We ran r2SCAN+rVV10 on ordered Ba0.25Ca0.75TiO3 (Pm) and found that its formation energy per atom is -3.47 eV/atom.